Computed values

Si: silicon with 2 Pt and 2 H added, in charge state −2, structure 05c96a | r²SCAN | energy relative to the starting structure: -0.27 eV
HfO2: polar orthorhombic HfO2 with 4 C and 1 N added, and 3 O removed, in charge state +1, structure 6b64e2 | PBEsol | energy relative to the starting structure: -6.51 eV
WSe2: monolayer WSe2 with 3 Si added and 2 Se removed, structure 0c0fde | PBEsol | energy relative to the starting structure: -2.08 eV
GaN: GaN with 1 C and 1 O added, and 1 N removed, in charge state +2, structure 031a81 | PBEsol | energy relative to the starting structure: -4.56 eV
ZrO2: monoclinic ZrO2 with 1 Cl, 1 Nb and 1 O added, and 1 Zr removed, structure a55414 | PBEsol | energy relative to the starting structure: 0.13 eV
GaAs with 1 Te added and 3 As removed (q = −1, structure 480523) | PBEsol | energy relative to the starting structure: -0.54 eV
SiO2: α-quartz with 2 F and 2 H added, and 1 O removed, in charge state +2, structure 9b72af | PBEsol | energy relative to the starting structure: -1.14 eV
MoTe2: monolayer MoTe2 with 1 N, 1 O and 1 H added, and 1 Mo removed, structure a62188 | r²SCAN | energy relative to the starting structure: -3.39 eV
TiN: the TiN(001) surface with 2 O, 1 W and 3 H added, structure c9c3b0 | r²SCAN | energy relative to the starting structure: -0.29 eV
Cu: the Cu(111) surface with 3 O added, structure 5217e0 | PBEsol | energy relative to the starting structure: -2.06 eV
BN: monolayer hexagonal BN with 2 O added, and 1 B and 2 N removed, structure 2f0f25 | PBEsol | energy relative to the starting structure: -2.38 eV